CH$_{3}$CH$_{2}$OH* → CH$_{3}$CH$_{2}$O* + H* on Mo(110) precovered with 2.9 (CH$_{3}$)$_{3}$CN/nm², slab cell with a surface area of 1.75 nm² | r2SCAN+rVV10//rev-vdW-DF2 (remark: not checked against measurements) | Δ$_{r}$E for separately adsorbed species -1.70 eV